crystal	case	theory	remark	result
amorphous Ga-Zn-O with Ga:Zn = 1:1	Ga atom (bonded to 4 O; 3.36 Å from the defect) at an O vacancy (charge +2; the missing O was bonded to 4 Zn; nearest metals Zn at 2.3 Å, Zn at 2.5 Å, Zn at 2.7 Å, Zn at 2.7 Å and Ga at 3.3 Å)	LAK on r²SCAN geometries	such values missed their lab check; a learned potential made the glass	gallium-71 quadrupolar coupling C_Q -8.6 MHz
amorphous Ga-Zn-O with Ga:Zn = 1:2	Ga atom (bonded to 6 O; to 5 O without the defect; 2.44 Å from the defect) at interstitial H (charge -1; as a hydroxyl; nearest metals Ga at 2.4 Å, Ga at 2.6 Å, Zn at 2.6 Å, Zn at 2.8 Å and Zn at 3.0 Å)	HSE06 on r²SCAN geometries	such values missed their lab check; a learned potential made the glass; metals trap two of the electrons, and in HSE06 such forms are almost never as stable as charge +1; the sign means little, as η is near 1	gallium-71 quadrupolar coupling C_Q -15.5 MHz
amorphous In-Ga-O with In:Ga = 1:2	Ga atom (bonded to 4 O at 1.82 to 1.96 Å), defect-free, quenched sample 8	r2SCAN meta-GGA	such values missed their lab check; a learned potential made the glass	gallium-71 quadrupolar coupling C_Q 25.0 MHz; η_Q 0.59
amorphous Ga-Zn-O with Ga:Zn = 1:5	Ga atom (with a share of the trapped electrons; neighbours O at 1.84, 1.86 and 1.95 Å; nearest metal Ga at 2.41 Å; 2.73 Å from the defect) at interstitial H (charge -1; as a hydroxyl; nearest metals Ga at 2.3 Å, Zn at 2.6 Å, Zn at 2.7 Å, Ga at 2.7 Å and Ga at 3.4 Å)	LAK on r²SCAN geometries	such values missed their lab check; a learned potential made the glass; metals trap two of the electrons, and in HSE06 such forms are almost never as stable as charge +1; the sign means little, as η is near 1	gallium-71 quadrupolar coupling C_Q -24.5 MHz; η_Q 0.84
amorphous In-Ga-O with In:Ga = 1:1	Ga atom (bonded to 5 O at 1.82 to 2.09 Å), defect-free, quenched sample 8	HSE06 on r²SCAN geometries	such values missed their lab check; a learned potential made the glass	gallium-71 quadrupolar coupling C_Q -14.8 MHz
amorphous In-Ga oxide (In:Ga = 2:1)	Ga atom (bonded to 4 O; 2.65 Å from the defect) at interstitial H (charge -1; as H on metal; nearest metals In at 1.7 Å, Ga at 2.6 Å, In at 2.8 Å, In at 3.0 Å and In at 3.4 Å)	LAK on r²SCAN geometries	such values missed their lab check; a learned potential made the glass; usually not the lowest form at this charge; includes a lasting rearrangement of the glass	gallium-71 quadrupolar coupling C_Q 13.0 MHz
amorphous In-Ga-O with In:Ga = 1:5	Ga atom (bonded to 4 O; 3.77 Å from the defect) at interstitial H (charge +1; as a hydroxyl; nearest metals Ga at 2.3 Å, Ga at 2.5 Å, In at 2.5 Å, Ga at 2.6 Å and Ga at 3.0 Å)	r2SCAN meta-GGA	such values missed their lab check; a learned potential made the glass	gallium-71 quadrupolar coupling C_Q -18.0 MHz; η_Q 0.65
amorphous Ga-Zn-O with Ga:Zn = 2:1	Ga atom (bonded to 4 O; 3.49 Å from the defect) at an O vacancy holding one H (charge -1; as H on metal; the missing O was bonded to 2 Ga and 2 Zn; nearest metals Ga at 1.8 Å, Zn at 2.1 Å, Zn at 2.1 Å, Ga at 2.4 Å and Ga at 3.3 Å)	HSE06 on r²SCAN geometries	such values missed their lab check; a learned potential made the glass; metals trap two of the electrons; includes a lasting rearrangement of the glass	gallium-71 quadrupolar coupling C_Q -19.3 MHz
amorphous indium gallium zinc oxide with an atomic ratio of In:Ga:Zn = 1:2:1	Ga atom (bonded to 5 O; 3.64 Å from the defect) at an O vacancy (charge 0; the missing O was bonded to 1 In and 2 Ga; nearest metals Ga at 1.6 Å, In at 1.9 Å, Ga at 2.4 Å, Zn at 2.8 Å and In at 3.6 Å)	HSE06 on r²SCAN geometries	such values missed their lab check; a learned potential made the glass; the sign means little, as η is near 1	gallium-71 quadrupolar coupling C_Q 9.8 MHz
amorphous indium gallium zinc oxide with an atomic ratio of In:Ga:Zn = 1:4:1	Ga atom (bonded to 5 O at 1.87 to 1.98 Å), defect-free, quenched sample 4	HSE06 on r²SCAN geometries	such values missed their lab check; a learned potential made the glass	gallium-71 quadrupolar coupling C_Q 9.8 MHz
Ga2O3 (amorphous)	Ga atom (bonded to 4 O; to 5 O without the defect; 3.94 Å from the defect) at an O vacancy with one H 3.0 Å away (charge -1; as H on metal; the missing O was bonded to 3 Ga; the metals nearest to the vacant site are Ga at 1.0 Å, Ga at 1.8 Å, Ga at 2.5 Å, Ga at 3.0 Å and Ga at 3.2 Å)	r2SCAN meta-GGA	such values missed their lab check; a learned potential made the glass; metals trap two of the electrons; includes a lasting rearrangement of the glass	gallium-71 quadrupolar coupling C_Q 15.9 MHz; η_Q 0.84
amorphous Ga-Zn oxide (Ga:Zn = 5:1)	Ga atom (with a share of the trapped electrons; neighbours O at 1.87, 1.87 and 1.91 Å; nearest metal Ga at 2.41 Å; 1.45 Å from the defect) at an O vacancy (charge 0; the missing O was bonded to 2 Ga and 1 Zn; nearest metals Ga at 1.4 Å, Ga at 1.6 Å, Zn at 2.3 Å, Ga at 2.8 Å and Ga at 3.2 Å)	r2SCAN meta-GGA	such values missed their lab check; a learned potential made the glass; the sign means little, as η is near 1	gallium-71 quadrupolar coupling C_Q 15.3 MHz; η_Q 0.89
amorphous indium gallium zinc oxide with an atomic ratio of In:Ga:Zn = 2:3:1	Ga atom (bonded to 5 O; 3.99 Å from the defect) at an O vacancy with one H 2.5 Å away (charge -1; as H on metal; the missing O was bonded to 2 In, 1 Ga and 1 Zn; the metals nearest to the vacant site are In at 1.6 Å, Ga at 1.7 Å, Zn at 2.3 Å, In at 2.6 Å and In at 3.5 Å)	r2SCAN meta-GGA	such values missed their lab check; a learned potential made the glass; metals trap two of the electrons, and in HSE06 such forms are almost never as stable as charge +1; the sign means little, as η is near 1	gallium-71 quadrupolar coupling C_Q -12.3 MHz; η_Q 0.98
amorphous indium gallium zinc oxide with an atomic ratio of In:Ga:Zn = 1:1:2	Ga atom (bonded to 4 O; 3.00 Å from the defect) at interstitial H (charge -1; as H on metal; nearest metals Zn at 1.6 Å, In at 1.9 Å, Ga at 2.5 Å, Ga at 3.0 Å and Ga at 3.4 Å)	r2SCAN meta-GGA	such values missed their lab check; a learned potential made the glass; usually not the lowest form at this charge; includes a lasting rearrangement of the glass	gallium-71 quadrupolar coupling C_Q 13.9 MHz; η_Q 0.70
amorphous In-Ga-Zn oxide (In:Ga:Zn = 3:2:1)	Ga atom (bonded to 5 O; 3.19 Å from the defect) at interstitial H (charge -1; as a hydroxyl; nearest metals Ga at 2.4 Å, In at 2.8 Å, In at 3.0 Å, In at 3.2 Å and Ga at 3.2 Å)	HSE06 on r²SCAN geometries	such values missed their lab check; a learned potential made the glass; it may ionize in a larger cell; metals trap two of the electrons, and in HSE06 such forms are almost never as stable as charge +1; includes a lasting rearrangement of the glass; the sign means little, as η is near 1	gallium-71 quadrupolar coupling C_Q -24.3 MHz
amorphous indium gallium zinc oxide with an atomic ratio of In:Ga:Zn = 3:1:1	Ga atom (neighbours O at 1.82, 1.88 and 1.92 Å; H at 1.62 Å; nearest metal Ga at 3.09 Å; 1.62 Å from the defect) at an O vacancy holding two H (charge +2; as one H on metal and a hydroxyl; the missing O was bonded to 2 In and 1 Ga; nearest metals Ga at 1.7 Å, In at 2.3 Å, In at 2.9 Å, In at 3.3 Å and Zn at 3.4 Å)	LAK on r²SCAN geometries	such values missed their lab check; a learned potential made the glass; includes a lasting rearrangement of the glass	gallium-71 quadrupolar coupling C_Q 17.0 MHz; η_Q 0.61